Task: estimate the r²SCAN result for a substitutional potassium impurity (K_Ta) in Ta (tantalum) [Im3̄m, no. 229].
Answer: Bader charge of K 0.43 e, magnetic moment of K 0 μB, relaxation volume 10.0 Å³ and shortest K-Ta distance 3.00 Å